First-principles data

Crystal  Symmetry  Case  Method  Remark  Result
Cu2ZnGeTe4  I-4  Ga substituting for Zn, 1 in 4  HSE06  doubtful: it includes the strain energy of another functional's geometry  substitution energy 0.85 eV
GeC  P3m1, #156  Sb-on-Ge substitution (site 5 of 5), 20% Sb  PBEsol+D3(BJ)  -  total spin magnetic moment of the cell 1 Bohr magnetons; largest local magnetic moment (spin contribution) 0.809 Bohr magnetons
Ta2PtAl3  P63/mmc  -  PET-OMat-S (machine-learned potential)  -  formation energy -0.59 eV/atom
InGeBr3  R-3, #148  -  HSE06  doubtful: it includes the strain energy of another functional's geometry  formation energy -0.64 eV/atom
Sn3Ti2S6Se4  P3m1, #156  Bi-on-Se substitution (site 1 of 4), 1 in 12  PET-OMat-S+D3(BJ) (machine-learned potential)  doubtful: a label or description may not fit the structure that was computed  substitution energy 0.87 eV
BiInMg  Pnma, #62  -  PBEsol  -  bulk modulus B 37 GPa
Cr2Te2BrI  -  Pb-on-Cr substitution (next to 2 Br and 4 Te) in a sheet, 1 in 12  PBEsol  -  average DOS within approximately ±0.4 eV of the Fermi level 0.335 states/eV per atom; spin polarisation of the electronic states near the Fermi level 66.19 %; total spin magnetic moment of the cell 32.43 Bohr magnetons; largest local magnetic moment (spin contribution) 3.041 Bohr magnetons
RbCrSe2  R3m  (11-20) surface, 5.7 Å film  SCAN+rVV10  doubtful: the cell's symmetry or starting geometry may have kept it from a lower structure  electron affinity (EA) 3.16 eV
Ga3FeNb2 (10-10)  P63/mmc, #194  13.1 Å film  HSE06  -  average DOS within approximately ±0.2 eV of the Fermi level 0.287 states/eV per atom; spin polarisation of the electronic states near the Fermi level 10.19 %; largest local magnetic moment (spin contribution) 2.855 Bohr magnetons
Zn2Pt3Ti2 (0001)  R-3m, #166  13.2 Å film  optPBE-vdW  -  E_vac − EF 4.56 eV
Al3Cr2 (001)  P4132, #213  11.3 Å film  PBEsol  doubtful: the cells may be in different spin or electronic states, so their differences needn't come from the stated change  spin polarisation of the electronic states near the Fermi level -1.45 %
Ni3Pt2Ir2  C2/m, #12  -  PBEsol+DMFT  -  largest long-lived d-shell local moment in the paramagnetic state 0.348 Bohr magnetons; maximum instantaneous local moment of a d shell 1.067 Bohr magnetons; quasiparticle mass enhancement factor m*/mb 1.472